DFT results

B-V₂O₅ by r2SCAN+U → density 4.23 g/cm³; vs observed: V2O5 (rhombic, Pmmn): density 3.357 g/cm³ (291 K)
hafnium zirconium silicide (Hf₃ZrSi₂) (space group P6̄2m) by r2SCAN → density 9.90 g/cm³, energy above competing phases 50 meV/atom, cohesive energy 6.43 eV/atom, states at Fermi level 0.36 per eV per atom
potassium yttrium oxide (KYO₂) (space group R3̄m) by LAK → density 4.08 g/cm³
TlAgSe2 (space group Pna21) by r2SCAN+rVV10 → density 6.79 g/cm³, energy above competing phases 32 meV/atom, cohesive energy 2.94 eV/atom